Computed values

compound, space group, method, bulk modulus [GPa]
monoclinic Nb₂P₂Rb₂S₁₁, No. 11, r²SCAN+rVV10, 19